Simulation summary

Mg(10-10)/ML α-In2Se3 (octahedral In down) junction | r2SCAN+rVV10 (remark: the sheet didn't stay whole) | unrelaxed work of separation 6.00 J/m² | spacing 0.188 Å | work function of the contact 3.73 eV | change of vacuum level on adding the sheet 1.08 eV
orthorhombic Sr3Sn2O7(100) covered by cubic TiN(100) | r2SCAN+rVV10 | shortest distance across 1.96 Å | interface dipole 1.83 eV
I4/mmm Pt2Si(101) on I-43d Bi4Ge3O12(110), fit 2 | r2SCAN+rVV10 | shortest distance across 1.63 Å | interface dipole -0.409 eV
wurtz-stannite AgCd2GaS4(010) covered by orthorhombic Pd3Te2(110) | r2SCAN+rVV10 | shortest distance across 2.40 Å | interface dipole -0.651 eV
rhombohedral Bi2Se3(0001)/tetragonal InPS4(100) interface | r2SCAN+rVV10 with HSE06 band edges | valence offset (film less substrate) 1.52 eV | conduction offset (film less substrate) -1.73 eV
tetragonal Ba2OTe(001)/hexagonal MoTe2(0001) interface | r2SCAN+rVV10 with HSE06 band edges | valence offset (film less substrate) 0.239 eV | conduction offset (film less substrate) 1.45 eV
P-3m1 BaMg2Bi2(0001) on Pmna PdP2O6(010) | r2SCAN+rVV10 | shortest distance across 1.91 Å
monoclinic As2Se3(010) covered by orthorhombic TiGe2(001) | r2SCAN+rVV10 (remark: this method failed a lab check: work of separation) | work of separation 0.965 J/m²